First-principles data

1. CrPO5 [P4/n]: hybrid DFT (HSE06) (remark: doubtful: it includes the strain energy of another functional's geometry) formation energy -1.93 eV/atom
2. strontium thioaluminate [Cccm]: rSCAN (remark: doubtful: it includes the strain energy of another functional's geometry) formation energy -1.72 eV/atom
3. CrIrAl2 [Fm-3m]: hybrid DFT (HSE06) (remark: doubtful: it includes the strain energy of another functional's geometry) formation energy -0.75 eV/atom
4. Gd2Pd6In [P-3m1]: hybrid DFT (HSE06) formation energy -0.87 eV/atom
5. VNi2Al3 [P4/mmm]: MACE-MPA-0 (machine-learned potential) formation energy -0.50 eV/atom
6. Ga3B2NP4 [R3m]: optPBE-vdW (remark: doubtful: it includes the strain energy of another functional's geometry) formation energy -0.18 eV/atom
7. CaFeNiAs2 [I-4m2]: DFT (LDA) (remark: not the ground state; doubtful: it includes the strain energy of another functional's geometry) formation energy -0.64 eV/atom
8. Ba2Cu2Cr2TeS5 [Pm]: DFT (r2SCAN) formation energy -1.22 eV/atom
9. Ti3Ag [P4/nmm]: SCAN+rVV10 (remark: doubtful: it includes the strain energy of another functional's geometry) formation energy -0.01 eV/atom
10. RbLi2AcBiSb [C2/m]: mBEEF (remark: doubtful: it includes the strain energy of another functional's geometry) formation energy -0.82 eV/atom
11. LaAuAs [P3m1]: DFT (r2SCAN) (remark: doubtful: it includes the strain energy of another functional's geometry) formation energy -1.13 eV/atom
12. wollastonite-type calcium metagermanate: DFT (LDA) (remark: doubtful: it includes the strain energy of another functional's geometry) formation energy -2.62 eV/atom; vs expt.: formation enthalpy = -1285.3 kJ/mol, or -2.6642 eV/atom (triclinic, 298 K)
13. La3PtCu [C2/m]: optB88-vdW (remark: doubtful: it includes the strain energy of another functional's geometry) formation energy -0.53 eV/atom
14. Zr2VCo3 [P63/mmc]: SevenNet-l3i5 (machine-learned potential) formation energy -0.35 eV/atom
15. Pb4SnSe5 [C2/m]: r2SCAN-L (remark: doubtful: it includes the strain energy of another functional's geometry) formation energy -0.62 eV/atom
16. KTlCl2 [Fm-3m]: DFT-PBEsol formation energy -1.45 eV/atom
17. Sn2TiTe6 [P-31m]: rev-vdW-DF2 formation energy -0.28 eV/atom
18. MgY2Zn4 [C2/m]: DFT-PBEsol formation energy -0.34 eV/atom
19. Cu9AlIn2 [Immm]: vdW-DF3-opt2 (remark: doubtful: it includes the strain energy of another functional's geometry) formation energy -0.03 eV/atom
20. wolframite-type gallium orthotantalate: r2SCAN+D3(BJ) formation energy -2.71 eV/atom
21. Au2Ag8Zn [C2/m]: DFT (LDA) (remark: doubtful: it includes the strain energy of another functional's geometry) formation energy -0.02 eV/atom
22. Tl2Cu2ZrS4 [C2/m]: r2SCAN+SOC (remark: doubtful: it includes the strain energy of another functional's geometry) formation energy -0.89 eV/atom
23. Hf2TiTe6 [C2/m], sheet, 1-layer: DFT (r2SCAN) (remark: doubtful: it includes the strain energy of another functional's geometry) formation energy -0.90 eV/atom
24. NaBeP [P4/nmm]: WC (remark: doubtful: it includes the strain energy of another functional's geometry) formation energy -0.47 eV/atom
25. VZn5Pt3 [Imm2]: MACE-MPA-0 (machine-learned potential) formation energy -0.40 eV/atom
26. ZrSnS2Se2 [C2/m], sheet, 1-layer: r2SCAN+D3(BJ) formation energy -1.00 eV/atom
27. Sr8AsP5 [I-4]: rev-vdW-DF2 (remark: doubtful: it includes the strain energy of another functional's geometry) formation energy -1.11 eV/atom
28. Pd8Au3 [C2/m]: MACE-MPA-0 (machine-learned potential) formation energy -0.05 eV/atom
29. Mo2NiPd11Zn2 [I4/mmm]: DFT (r2SCAN) formation energy -0.22 eV/atom
30. GaBSi4P2 [I-4]: DFT (LDA) formation energy -0.07 eV/atom
31. Nb2ZrVB3 [Cm]: DFT (r2SCAN) formation energy -0.44 eV/atom
32. TaVPt2 [C2/m]: hybrid DFT (HSE06) formation energy -0.71 eV/atom